Computed values

1. Cs1 I2 In1 (space group Pnma): r²SCAN+rVV10 calculated E<sub>g</sub>^dir 0.75 eV, calculated band gap in the presence of spin-orbit coupling 0.74 eV